Calculated properties

We ran r2SCAN+rVV10 on an isolated slab with 12 metal-atom layers built from bulk ferroelectric Pca21 ZrO2 in the (001) orientation (P ∥ c, 2 H2O(ads) per face and 1 H⁺ transferred (+ face → − face) per 27 Å² cell) (remark: not checked against measurements) and found that its surface energy per unit area (mean of both faces, relative to the crystal and free H2O at 0 K) is -0.19 J/m2, its relative energy (references: bulk monoclinic P21/c and free H2O, 0 K) is 8.3 meV per cation and its polymorph energy of the bulk from which the slab was cut, measured from the monoclinic (P21/c) bulk is 34.8 meV per cation.
We ran HSE on an O vacancy near the interface of the (001) face of monoclinic HfO2 on amorphous SiO2 (0.6 Å into the amorphous SiO2 from interface 1, total charge 0, reaction: the O vacancy + H2 → 2 H on its cations) (remark: one path at one site in one model; not checked against measurements) and found that its reaction energy (negative = exothermic) is -1.52 eV.
When the etch step (*Ge)2GeCl2 + HCl(g) → (*Ge)GeCl3 + *GeH (HCl breaking the Ge-Ge back bond; once the site has reacted with 1 Cl2) on Si0.5Ge0.5(100) (2×1) reconstruction with one Cl on each atom of the dimers (at a site where one Ge atom starts bonded to Cl at 2.14, Cl at 2.25, Ge at 2.43, Ge at 2.53 Å, 1.22 nm² cell) is calculated with RPBE//r2SCAN+rVV10 (remark: r2SCAN+rVV10 missed its lab check on barriers; includes the strain of a crowded layer; one random arrangement of the alloy), the ΔE‡ relative to the adsorbed state is 1.35 eV, the energy of the TS referenced to the separated reactants is 1.21 eV and the Ea,rev is 1.24 eV.
We ran DD-PBE0 on HSE06 geometries on the complex formed by interstitial carbon and substitutional boron in diamond cubic Si (space group Fd-3m) (charge 0, spin 1/2, about C2v symmetry, nucleus: Si with 4 Si at 2.35 to 2.36 Å, 5.41 Å from the atom with the most spin, mean of 4 alike) and found that its atomic spin population (Voronoi partitioning) is 0.010 electrons.
When the 180° DW on (10-10) in wurtzite-type BeO (IDB* zigzag inversion domain boundary, -2% biaxial strain perpendicular to the c axis) is calculated with r²SCAN (remark: not checked against measurements), the wall energy is 233.9 mJ/m², the areal energy barrier for rigid domain-wall motion by one step is 572.2 mJ/m² and the polarization jump across the domain wall is 260.1 μC/cm².
We ran harmonic transition-state theory on optB88-vdW//rev-vdW-DF2 on SiH2F(ads) → SiH2(ads) + F(ads) on Ti5Si3(0001) with mixed Si/Ti termination (remark: the same calculation in rev-vdW-DF2 missed its lab check on barriers; the program warned about an electronic state; the barrier may be too low, as DFT didn't follow the whole path) and found that its log10 of the forward rate constant in s⁻¹ at 200 °C is 8.9, its log10 of the forward rate constant in s⁻¹ at 300 °C is 9.6, its log10 of the forward rate constant in s⁻¹ at 400 °C is 10.1 and its log10 kb (s⁻¹ per site, unit coverages) at 300 °C is 2.9.
When (cyclopentadienyl)tris(dimethylamido)hafnium adsorbed on a full inhibitor layer of 1,2,4-triazole (bound by triazole → C2H3N3*; 3.8 per nm²) on clean Ru(0001) (1.57 nm² slab cell, gas phase at 10 Pa) is calculated with transition-state theory on rev-vdW-DF2//r2SCAN+rVV10 (remark: not checked against measurements; with estimated vibrations), the log10 of the equilibrium fractional coverage by the intact molecule at 250 °C, ignoring reactions is -8.8.
We ran B3LYP-D4/C-PCM with no outer waters on [ZrCl6]²⁻(aq) (geometry: octahedral, multiplicity: 1) and found that its harmonic frequency of the highest-energy normal mode is 305 cm-1.
We ran r2SCAN-D4//ωB97X-D3(BJ) on the reaction SnH(NH2)(g) + e⁻ → Sn(NH2)⁻(g) + H(g) (remark: not checked against measurements) and found that its 0 K thermochemical limit for the reaction is 1.95 eV.
We ran RPBE ΔSCF on r2SCAN+rVV10 geometries on a Cl atom (in CH3Cl2Si; bonded to Si, and to Cu of the surface) of reacted SiMeCl3 (split into CH3Cl2Si (on Cu) and Cl (on Cu)) on clean Cu(111) (adsorbate coverage of 1.14 per nm²) (remark: its lab check passed, but had no case like this; other products may be lower) and found that its chlorine 2p3/2 electron binding energy below the Fermi level after calibration against a single experimental peak is 199.00 eV.
We ran scalar-relativistic r2SCAN on the Na + Ge system (two neutral atoms in free space) (lowest electronic state found, relative to the separated-atom limit) (remark: not checked against measurements) and found that its energy relative to the separated atoms at R = 1.6 Å is 5.535 eV, its energy relative to the separated atoms at R = 1.8 Å is 2.191 eV, its energy relative to the separated atoms at R = 2 Å is 0.278 eV, its energy relative to the separated atoms at R = 2.2 Å is -0.764 eV and its energy relative to the separated atoms at R = 2.4 Å is -1.274 eV.
We ran r2SCAN+rVV10 on freestanding 1T-PtS2 monolayer with one Sb adatom (remark: such values missed their lab check) and found that its (2+/1+) charge transition level above the VBM is -0.51 eV, its (2+/1+) charge transition level below the CBM is 2.57 eV, its ε(+2/+1) − E_vac is -7.19 eV, its (1+/0) charge transition level above the VBM is 0.55 eV, its (1+/0) charge transition level below the CBM is 1.51 eV and its ε(+1/0) − E_vac is -6.13 eV.
We ran r2SCAN + T-matrix and Boltzmann transport on substitutional hafnium on the carbon site in 4H-SiC (4H, C h-site, q = 0, off-site relaxed Hf, akin to an interstitial plus adjacent vacancy, n_def = 1 × 10^20 cm^-3) (remark: this method missed its lab check) and found that its mean rate of pure mass-difference scattering of phonons by defects at 2 THz is 3.9 ns⁻¹, its mean rate of pure mass-difference scattering of phonons by defects at 3 THz is 46 ns⁻¹, its mean rate of pure mass-difference scattering of phonons by defects at 4 THz is 630 ns⁻¹, its mean rate of pure mass-difference scattering of phonons by defects at 6 THz is 140 ns⁻¹, its mean rate of pure mass-difference scattering of phonons by defects at 8 THz is 64 ns⁻¹ and its mean rate of pure mass-difference scattering of phonons by defects at 12 THz is 79 ns⁻¹.
When the gas-phase dissociation AlH2(OtBu) → AlH(OtBu) + H is calculated with B2GP-PLYP-D3(BJ)//ωB97X-D3(BJ) (remark: not checked against measurements), the dissociation energy at 0 K is 3.50 eV.
When the reaction Si-CH3 + H2 → Si-H + CH4 of one molecule with one Si-CH3 bond in organosilicate glass (SiCOH) with CH3/Si = 1 (Si22C22O33H66 model) (for one representative 1.84 Å Si–C bond, attacked Si coordinated by 3 O and 1 C, leaving C by 3 H and 1 Si, at 110°, 111° and 113° to the breaking bond) is calculated with rev-vdW-DF2 on r2SCAN+rVV10 geometries (remark: barely checked against measurements; the glass is a bond-switching model; other bonds change too; probably about 0.2 eV too low, to judge by coupled cluster on molecules), the transition-state energy relative to the gas-phase molecule and pristine glass is 3.10 eV and the ΔE‡ relative to the molecule's lowest minimum beside the bond is 3.09 eV.
When an O atom (bonded to 1 Ga and 2 Zn; 3.46 Å from the defect) at interstitial H (charge -1; as a hydroxyl; nearest metals Zn at 2.4 Å, Ga at 2.5 Å, Zn at 3.0 Å, In at 3.2 Å and Ga at 3.3 Å) in amorphous In-Ga-Zn-O (In:Ga:Zn = 4:2:3) is calculated with r²SCAN (remark: not checked against measurements; a learned potential made the glass; it may ionize in a larger cell; metals trap two of the electrons, and in HSE06 such forms are almost never as stable as charge +1; includes a lasting rearrangement of the glass; without the cell's charged background, about 0.2 eV higher per unit of positive charge; with the core hole its sign may differ), the initial-state O 1s core-level binding energy shift relative to the O average in the defect-free film is -0.17 eV and the initial-state oxygen 1s core-electron binding energy minus that of the same atom without the defect is 0.44 eV.